Calculated properties

Formula  Symmetry  System  Theory  Remark  Electron affinity [eV]
CdCl2-type CdBr₂  R3̄m  sheet, 1 monolayer  PBEsol+D3  -  3.99
ordered InP₀.₄As₀.₄Sb₀.₂  Cm  (010) slab, film 8.6 angstroms in thickness  PBEsol+D3  -  3.77
ordered In₀.₄Ga₀.₂Al₀.₄As  C2  (100) slab, film 13.9 angstroms in thickness  r2SCAN  -  3.56
HgNO3I  Pnma  sheet, 1 layer  HSE06+D3  -  3.70
Ba1 Pt3  R3̄m  (112̄0) slab, film 4.5 angstroms in thickness  r2SCAN+SOC  -  4.41
Ag2 Se3 Sn1  Cmc2₁  (010) slab, film 7.3 angstroms in thickness  HSEsol  -  4.42
C4 Si1 Ta1 Zr2  P3m1  (112̄0) slab, film 6.8 angstroms in thickness  HSE06  -  3.06
LiSrAs  Pnma  (010) surface, 6.7 Å film  r2SCAN+rVV10  -  2.03
O2 Pb1  Pnnm  (100) slab, film 12.5 angstroms in thickness  LDA  -  7.70
GaAl3BAs5  Imm2  (100) surface, 3.9 Å film  r2SCAN  -  3.88
Al1 Ga1 S3  -  neutral S vacancy defect (next to 2 Al and 1 Ga) in a sheet, periodic cell with 20 atoms  HSE06  doubtful  3.84
GaAl2Te3  C2/m  sheet, 1 layer  TASK  -  2.56
orthorhombic YNiO₃  -  (100) slab, film 5.5 angstroms in thickness  r2SCAN+rVV10  -  5.55
ordered Sc₀.₇₅In₀.₂₅N  Pmmn  (001) slab, film 12.7 angstroms in thickness  r2SCAN  -  4.29
Ag1 Hg2 In1 S4  Cm  (010) slab, film 6.2 angstroms in thickness  HSEsol  -  3.91
ordered CdS₀.₅Se₀.₅  Pmmn  (100) slab, film 7.8 angstroms in thickness  LDA  -  5.36
LaFAt2  R3m  sheet, 1 layer  TM  -  3.51
Al1 Bi1 O3  -  (001) film, approximately 10 Å thick, indexed in the unit cell of the ordered structure  HSE06  -  3.54
Cl4 Li1 Tl1  C2/m  sheet, 3-layer-thick film  TASK  -  5.42
ordered In₀.₃₇₅Ga₀.₆₂₅Se₀.₅S₀.₅  Pm  sheet, 1 monolayer  HISS  doubtful  3.76
Cd3STe2  P3m1  (11-20) surface, 11.1 Å film  HSE06  -  3.87
Bi1 In1 Sb2 Se6  Cm  sheet, 1 monolayer  SCAN+rVV10  doubtful  4.71
Cl1 O1 Tl1  Pmmn  sheet, 2-layer-thick film  HSE06+D3  -  6.25
SnI2  C2/m  sheet, 1 layer  r2SCAN+rVV10  -  3.68